DFT-LDA run on NaLiO2 (P-6m2) finished: calculated minimum direct band gap = 2.429 eV